Computed values

1. gaseous Ge(allyl)Cl3: PBE0-D3(BJ) μ 2.74 D, highest occupied molecular orbital (HOMO) energy -7.83 eV, computed H-L gap 6.26 eV, zero-point vibrational energy (ZPVE) 197.0 kJ/mol, standard absolute molar entropy, 298 K 425 J/(mol K), calculated harmonic wavenumber of the strongest IR absorption band 434 cm-1
2. gaseous Al(C2H6Te)Cl3 (C2H6Te has SMILES C[Te]C), from the crystal with space group Pbcm, 4 formula units per primitive cell: rev-vdW-DF2 μ 6.54 D, lowest vibrational frequency in the harmonic approximation 21 cm-1, mean r(Al–Cl) 2.125 Å, mean r(Al–Te) 2.739 Å
3. two-atom system of uncharged As and Re in free space, most stable electronic state found, plus sign indicates excess positive charge on the Re side: scalar-relativistic r2SCAN dipole moment with the atoms 1.4 Å apart -0.46 D, dipole moment with the atoms 1.5 Å apart 0.06 D, dipole moment with the atoms 1.6 Å apart 0.43 D, dipole moment with the atoms 1.8 Å apart 0.89 D, dipole moment with the atoms 2 Å apart 1.04 D, dipole moment with the atoms 2.2 Å apart 1.16 D
4. gaseous BMeCl, name: chloro(methyl)boron: ωB97M-V without VV10//ωB97X-D3(BJ) dipole moment μ 1.34 D
5. two-atom system of uncharged He and Ne in free space, most stable electronic state found, plus sign indicates excess positive charge on the Ne side: scalar-relativistic r2SCAN dipole moment with the atoms 0.25 Å apart 3.43 D, dipole moment with the atoms 0.3 Å apart 3.48 D, dipole moment with the atoms 0.35 Å apart 3.45 D, dipole moment with the atoms 0.4 Å apart 3.40 D, dipole moment with the atoms 0.45 Å apart 3.36 D, dipole moment with the atoms 0.5 Å apart 3.33 D
6. gaseous Ga(NEtMe)2, name: bis(ethylmethylamido)gallium: ωB97M-V without VV10//ωB97X-D3(BJ) dipole moment μ 0.35 D
7. gaseous SiH2(NiPr2), name: (diisopropylamido)dihydridosilicon: ωB97M-V without VV10//ωB97X-D3(BJ) dipole moment μ 1.88 D
8. gaseous SnH2F2, name: difluorodihydridotin: ωB97M-V without VV10//ωB97X-D3(BJ) dipole moment μ 3.47 D